| crystal | symmetry | functional | calculated bandgap energy [eV] |
|---|---|---|---|
| hexagonal Sr3GaN3 | P63/m, hexagonal | HSEsol | 1.45 |